{"formula": "bare TiN(100)", "case": "reaction [C4H9S]* + SiH3(NSi2H6) → NSi2H6* + [C4H9S]SiH3 at a full inhibitor layer of butanethiol (bound by BuSH → C4H9S* + ½ H2; 5.6 per nm²), less one molecule per cell,, 1.78 nm² cell", "xc": "rev-vdW-DF2//r2SCAN+rVV10", "remark": "not checked against measurements; a higher saddle may lie on the way; an unconfirmed saddle; other bonds change too; the reference layer relaxed to a lower form", "E_TS − E(separated reactants) [eV]": 1.63}
{"formula": "amorphous HfO₂ with a surface F density of 6.7 nm⁻²", "case": "reaction MoO2Cl2 → MoO2Cl* + Cl*, 1.19 nm² supercell", "xc": "r2SCAN+rVV10", "remark": "this method missed its lab check on barriers; one patch of a glass that a learned potential made; the slab has a lower form", "E_TS − E(separated reactants) [eV]": -0.19}
{"formula": "clean W(110)", "case": "reaction [C4H9S]* + MoCp2H2 → H* + [C4H9S]MoH(C5H5)2 (MoCp2H2 = bis(cyclopentadienyl)dihydridomolybdenum) at a full inhibitor layer of butanethiol (bound by BuSH → C4H9S* + ½ H2; 6.1 per nm²), 1.48 nm² supercell", "xc": "rev-vdW-DF2//r2SCAN+rVV10", "remark": "not checked against measurements; from a constrained structure, not a true saddle", "E_TS − E(separated reactants) [eV]": 6.26, "E_TS − E_IS, with the adsorbed state as initial state (IS) [eV]": 6.57}
{"formula": "amorphous WO3 with 4.1 OH per nm² (a model of tungsten's native oxide)", "case": "reaction O-H* + HfCl4 → O-HfCl3* + HCl at a full inhibitor layer of trimethoxy(propyl)silane (bound by Si(nPr)(OMe)3 + H* → SiC5H13O2* + CH4O; 2.0 per nm²), less one molecule per cell,, 1.46 nm² cell", "xc": "optB88-vdW//r2SCAN+rVV10", "remark": "not checked against measurements; an unconfirmed saddle; one patch of a glass that a learned potential made", "E_TS − E(separated reactants) [eV]": -0.29, "E_TS − E_IS, with the adsorbed state as initial state (IS) [eV]": 1.31, "shift of the transition-state energy by the inhibitor, inhibited less uninhibited surface, each at its best site [eV]": 0.50}
{"formula": "hydroxylated rutile SnO₂(110) with terminal and bridging OH at 4.7 and 4.7 per nm² respectively", "case": "reaction O-H* + Ru(tmm)(CO)3 → O-Ru(CO)3(tmm·H)* (Ru(tmm)(CO)3 = tricarbonyl(trimethylenemethane)ruthenium) at a full inhibitor layer of (dimethylamino)trimethylsilane (bound by SiMe3(NMe2) + H* → SiC3H9* + C2H7N; 2.3 per nm²), 1.29 nm² supercell", "xc": "r2SCAN+rVV10", "remark": "not checked against measurements; from a constrained structure, not a true saddle; other bonds change too; sensitive to the slab's thickness", "E_TS − E(separated reactants) [eV]": 2.99, "E_TS − E_IS, with the adsorbed state as initial state (IS) [eV]": 3.39, "shift of the transition-state energy by the inhibitor, inhibited less uninhibited surface, each at its best site [eV]": 2.33}
{"formula": "a-SiO₂ (4.1 OH/nm²)", "case": "reaction O-[C10H23Si]* + HfCp(NMe2)3 → O-Hf(C5H5)(NMe2)2* + [C10H23Si]NMe2 (HfCp(NMe2)3 = (cyclopentadienyl)tris(dimethylamido)hafnium) at a full inhibitor layer of (dimethylamino)dimethyl(octyl)silane (bound by SiMe2(nOct)(NMe2) + H* → SiC10H23* + C2H7N; 2.8 per nm²), 1.45 nm² supercell", "xc": "ωB97M-V//r2SCAN+rVV10", "remark": "not checked against measurements; a higher saddle may lie on the way; an unconfirmed saddle; one patch of a glass that a learned potential made; the slab has a lower form", "E_TS − E(separated reactants) [eV]": 1.88, "E_TS − E_IS, with the adsorbed state as initial state (IS) [eV]": 3.12}
{"formula": "clean Co(0001)", "case": "reaction HfCp2Cl2 → C10H9Cl2Hf* + H* (by C-H scission; HfCp2Cl2 = dichlorobis(cyclopentadienyl)hafnium), 0.84 nm² supercell", "xc": "RPBE//r2SCAN+rVV10", "remark": "r2SCAN+rVV10 missed its lab check on barriers", "E_TS − E(separated reactants) [eV]": 1.74}
{"formula": "clean Ir(111)", "case": "reaction Ru(EtCp)2 → Ru(EtCp)* + EtCp* (Ru(EtCp)2 = bis(ethylcyclopentadienyl)ruthenium) at a full inhibitor layer of aniline (bound by aniline → aniline*; 1.3 per nm²), 1.59 nm² supercell", "xc": "rev-vdW-DF2//r2SCAN+rVV10", "remark": "not checked against measurements; from a constrained structure, not a true saddle; the top may be a constrained point on the way into the layer", "E_TS − E(separated reactants) [eV]": -0.29, "shift of the transition-state energy by the inhibitor, inhibited less uninhibited surface, each at its best site [eV]": 1.63}